Calculated properties

PBEsol predicts that Ti2Ir2SiGe (P-6m2) has an E_form of -0.84 eV per atom.
sX-LDA gives TiRhAs (Pnma, No. 62) (remark: doubtful: the average over energy may be far from the value at the Fermi level itself, and can even change the other way) a mean density of states in a window of roughly ±0.4 eV centred on EF of 0.291 states/eV per atom.